| compound | case | functional | remark | result |
|---|---|---|---|---|
| ZrO2 in the polar orthorhombic Pca2_1 structure with Al replacing 6.25% and Ce replacing 3.12% of the cations, charge-balanced by vacancies on 1.56% of the O sites | cell relaxed to zero stress, single Zr29Al2CeO63 SQS, lowest-energy polarization inversion path found with no imposed uniformity, 32 f.u. | r2SCAN meta-GGA | not checked against measurements | polarisation switching barrier 14.9 meV per formula unit |
| polar orthorhombic (Pca21) HfO2 with Al on 6.25% of the cation sites and compensating vacancies on 1.56% of the O sites | (001) film at -2% biaxial strain, one quasi-random Hf30Al2O63 cell, lowest unconstrained path found for polarization reversal in 32 formula units | DFT (PBEsol) | not checked against measurements; the path passes a structure below both polar states | polarisation switching barrier 34.4 meV per formula unit |
| wurtzite AlN alloyed with Sc at 37.5% of the cation sites | zero stress, single Al30Sc18N48 SQS, homogeneous polarization switching via the nonpolar h-BN-like phase | DFT-LDA | not checked against measurements; probably an upper bound | polarisation switching barrier 29.3 meV per formula unit |
| polar orthorhombic (Pca21) ZrO2 with Be on 3.12% of the cation sites and compensating vacancies on 1.56% of the O sites | stress-free, one quasi-random Zr31BeO63 cell, uniform polarization reversal through the tetragonal structure | DFT (PBEsol) | not checked against measurements | polarisation switching barrier 20.9 meV per formula unit; energy of the switched state referenced to the as-built state, dopants staying on the same sites 3.4 meV per formula unit; spontaneous polarization Ps (half the switched charge along c) 49.7 μC cm⁻² |
| wurtzite AlN alloyed with Lu at 16.7% of the cation sites | cell relaxed to zero stress, single Al40Lu8N48 SQS, lowest-energy polarization inversion path found with no imposed uniformity, 48 f.u. | r2SCAN+rVV10 | not checked against measurements | polarisation switching barrier 76.5 meV per formula unit |
| wurtzite Al0.75Sc0.25N alloyed with Ga at 16.7% of the cation sites | ε = -3% (biaxial), (0001) film, Al28Sc12Ga8N48 SQS supercell, collective wurtzite-to-wurtzite inversion via the layered-hexagonal geometry | r2SCAN meta-GGA | not checked against measurements | polarisation switching barrier 569.0 meV per formula unit; energy of the switched state referenced to the as-built state, dopants staying on the same sites 4.6 meV per formula unit |
| wurtzite Ga0.75Sc0.25N alloyed with Gd at 8.33% of the cation sites | zero stress, single Ga32Sc12Gd4N48 SQS, homogeneous polarization switching via the nonpolar h-BN-like phase | DFT (PBEsol) | not checked against measurements | polarisation switching barrier 207.7 meV per formula unit; energy of the switched state referenced to the as-built state, dopants staying on the same sites 7.9 meV per formula unit |
| HfO2 in the polar orthorhombic Pca2_1 structure with Y replacing 6.25% and Ti replacing 3.12% of the cations, charge-balanced by vacancies on 1.56% of the O sites | zero stress, one Hf29Y2TiO63 SQS supercell, coherent switching path through the t-phase | DFT-LDA | not checked against measurements; the tetragonal structure is distorted | polarisation switching barrier 48.1 meV per formula unit; energy of the switched state referenced to the as-built state, dopants staying on the same sites 1.3 meV per formula unit; spontaneous polarization Ps (half the switched charge along c) 51.6 μC cm⁻² |
| Hf0.5Zr0.5O2 (Pca2₁) doped with Ti at 3.12% of the cation sublattice | cell relaxed to zero stress, single Zr16Hf15TiO64 SQS, lowest-energy polarization inversion path found with no imposed uniformity, 32 f.u. | DFT (PBEsol) | not checked against measurements; its saddle is one of uniform reversal | polarisation switching barrier 51.9 meV per formula unit |
| polar o-HfO2 co-doped with cation-site Y (6.25%) and anion-site F (3.12%) | cell relaxed to zero stress, single Hf30Y2O62F2 SQS, lowest-energy polarization inversion path found with no imposed uniformity, 32 f.u. | r2SCAN+rVV10 | not checked against measurements | polarisation switching barrier 49.3 meV per formula unit |
| o-Hf0.5Zr0.5O2 (Pca2₁, polar) | zero stress, one Hf16Zr16O64 SQS supercell, coherent switching path through the t-phase | r2SCAN+rVV10 | not checked against measurements | polarisation switching barrier 62.2 meV per formula unit; spontaneous polarization Ps (half the switched charge along c) 53.8 μC cm⁻² |
| Be-substituted polar orthorhombic HfO2 with Be on 6.25% of cation sites and 3.12% of the O sites vacant to compensate it | zero stress, one Hf30Be2O62 SQS supercell, coherent switching path through the t-phase | r2SCAN+rVV10 | not checked against measurements; the tetragonal structure is distorted | polarisation switching barrier 54.7 meV per formula unit; energy of the switched state referenced to the as-built state, dopants staying on the same sites 30.2 meV per formula unit; spontaneous polarization Ps (half the switched charge along c) 44.3 μC cm⁻² |
| polar orthorhombic (Pca21) HfO2 with Gd on 6.25% of the cation sites, Ti on 3.12% of the cation sites and compensating vacancies on 1.56% of the O sites | stress-free, one quasi-random Hf29Gd2TiO63 cell, uniform polarization reversal with oxygen crossing the cation planes, through Pbcm | r2SCAN+rVV10 | not checked against measurements | polarisation switching barrier 152.9 meV per formula unit; energy of the switched state referenced to the as-built state, dopants staying on the same sites 8.4 meV per formula unit; spontaneous polarization Ps (half the switched charge along c) 68.0 μC cm⁻² |
| wurtzite AlN with Lu on 41.7% of the cation sites | stress-free, one quasi-random Al28Lu20N48 cell, lowest unconstrained path found for polarization reversal in 48 formula units | r2SCAN+rVV10 | not checked against measurements | polarisation switching barrier 52.0 meV per formula unit |
| polar orthorhombic (Pca21) HfO2 with Gd on 12.5% of the cation sites and Nb on 12.5% of the cation sites | stress-free, one quasi-random Hf24Gd4Nb4O64 cell, uniform polarization reversal through the tetragonal structure | r2SCAN meta-GGA | not checked against measurements | polarisation switching barrier 40.5 meV per formula unit; energy of the switched state referenced to the as-built state, dopants staying on the same sites -4.9 meV per formula unit; spontaneous polarization Ps (half the switched charge along c) 50.6 μC cm⁻² |
| wurtzite ZnO alloyed with Mg at 33.3% of the cation sites | ε = +3% (biaxial), (0001) film, Zn32Mg16O48 SQS supercell, collective wurtzite-to-wurtzite inversion via the layered-hexagonal geometry | r2SCAN meta-GGA | not checked against measurements | polarisation switching barrier 62.7 meV per formula unit; energy of the switched state referenced to the as-built state, dopants staying on the same sites -0.1 meV per formula unit |
| ZrO2 (Pca2₁) doped with Ce at 9.38% of the cation sublattice | zero stress, one Zr29Ce3O64 SQS supercell, coherent switching path through the t-phase | DFT-LDA | not checked against measurements | polarisation switching barrier 22.2 meV per formula unit; energy of the switched state referenced to the as-built state, dopants staying on the same sites 3.0 meV per formula unit; spontaneous polarization Ps (half the switched charge along c) 51.2 μC cm⁻² |
| wurtzite AlN alloyed with Lu at 8.33% of the cation sites | cell relaxed to zero stress, single Al44Lu4N48 SQS, lowest-energy polarization inversion path found with no imposed uniformity, 48 f.u. | r2SCAN meta-GGA | not checked against measurements | polarisation switching barrier 74.0 meV per formula unit |
| La-substituted polar orthorhombic Hf0.5Zr0.5O2 with La on 6.25% of cation sites and 1.56% of the O sites vacant to compensate it | ε = -2% (biaxial), (001) film, Hf15Zr15La2O63 SQS supercell, uniform P reversal, oxygen moving across the cation planes via a Pbcm structure | r2SCAN+rVV10 | not checked against measurements | polarisation switching barrier 128.9 meV per formula unit; energy of the switched state referenced to the as-built state, dopants staying on the same sites 4.6 meV per formula unit; spontaneous polarization Ps (half the switched charge along c) 63.7 μC cm⁻² |
| ZrO2 (Pca2₁) doped with Ce at 6.25% of the cation sublattice | (001) film, biaxial strain ε = 0%, one Zr30Ce2O64 quasirandom cell, lowest-lying unconstrained +P to −P path found, 32 f.u. | DFT (PBEsol) | not checked against measurements | polarisation switching barrier 31.1 meV per formula unit |
| polar orthorhombic (Pca21) Hf0.5Zr0.5O2 with La on 6.25% of the cation sites and F on 3.12% of the anion sites | stress-free, one quasi-random Hf15Zr15La2O62F2 cell, uniform polarization reversal with the polar and spacer layers swapping roles | r2SCAN+rVV10 | not checked against measurements; the band's highest image may be no saddle; another path to the same state is lower | polarisation switching barrier 83.1 meV per formula unit |
| polar orthorhombic (Pca21) HfO2 with Sr on 3.12% of the cation sites and compensating vacancies on 1.56% of the O sites | (001) film at -2% biaxial strain, one quasi-random Hf31SrO63 cell, uniform polarization reversal through the tetragonal structure | HSE06 on r2SCAN+rVV10 geometries | not checked against measurements; the tetragonal structure is distorted | polarisation switching barrier 72.4 meV per formula unit |
| wurtzite AlN with Er on 33.3% of the cation sites | stress-free, one quasi-random Al32Er16N48 cell, lowest unconstrained path found for polarization reversal in 48 formula units | DFT (PBEsol) | not checked against measurements | polarisation switching barrier 41.9 meV per formula unit |
| w-Al0.67Sc0.33N with 8.33% P on the anion sublattice | zero stress, single Al32Sc16P4N44 SQS, homogeneous polarization switching via the nonpolar h-BN-like phase | r2SCAN meta-GGA | not checked against measurements | polarisation switching barrier 201.4 meV per formula unit; energy of the switched state referenced to the as-built state, dopants staying on the same sites 11.2 meV per formula unit; spontaneous polarization Ps (half the switched charge along c) 105.2 μC cm⁻² |